Calculated properties

With r2SCAN meta-GGA, we obtain for the (211) surface of Si (Fd-3m) (18.9 Å slab, a cut that shares one atomic plane's atoms between the two sides, reconstructed in a cell of 3.85 × 18.84 Å, for the Si atom 1.53 Å below the outermost atom) (remark: may depend on the slab's thickness; the slab may have begun to change phase, so it may depend on the thickness) a Bader charge of -0.04 e, a nearest-neighbor Si-Si distance of 2.332 Å and a local magnetic moment of 0.02 μB.